Calculated properties

Crystal & Space group & System & lab value & Method & Remark & Result \\
\hline
Mg$_{5}$CdS$_{6}$ & P31m & - & - & r2SCAN+rVV10 & - & computed energy gap 3.59 eV \\
rutile (titanium dioxide) & - & Ti-site Ag (Ag$_\text{Ti}$), 1 in 16 & - & TPSS & - & total spin moment per cell 1 μ_B; max. atomic spin moment m$_{s}$ 0.320 μ_B \\
(001) Nb$_{5}$CN$_{4}$ surface & I4/m & 8.8 Å film & - & r2SCAN & doubtful: it includes the strain energy of another functional's geometry & surface energy σ 1.20 J/m2 \\
antimonselite (antimony selenide) & - & two-dimensional crystal, 2 layers & bulk Sb2Se3 (orthorhombic, Pnma): smallest direct gap 1.17 eV (298 K) & rev-vdW-DF2 & - & computed minimum direct band gap 0.846 eV \\
Pt$_{3}$Hg & Pm-3m & Hg-site Au (Au$_\text{Hg}$), 1 in 8 & - & r2SCAN & - & unit-cell edge length a 4.031 Å; ⟨d$_{NN}$⟩ (dopant site, 12-fold coordination) 2.833 Å; lattice volume change on a per-atom basis -0.512 % \\
Sn$_{3}$Si$_{5}$Ge$_{4}$ & P31m & - & - & PET-OMat-S (machine-learned potential) & - & longitudinal acoustic velocity (polycrystalline average) 5.048 km s⁻¹; transverse wave speed c$_{T}$ in a polycrystalline solid 2.993 km s⁻¹; Θ$_{D}$ (elastic) 336.2 K \\
V$_{2}$MoRu & Fm-3m & - & - & LDA & doubtful & mean Fermi velocity ⟨v$_{F}$⟩ 3.030 10⁵ m/s \\
Ga2AlP3 & P3m1 & neutral Al vacancy (site 1 of 2), 36-atom cell, from the pure elements & - & MACE-MPA-0 (machine-learned potential) & - & formation energy 3.77 eV \\